First-principles data

Be2Zn3S5 (space group R3m), on the lattice of Be2Zn3Se5 by r2SCAN+D4 → calculated smallest direct gap 2.664 eV
Zn4SiGe3O12 (space group Cm) by rigid-ion Morse (force field) → cell volume per atom 13.4 Å3/atom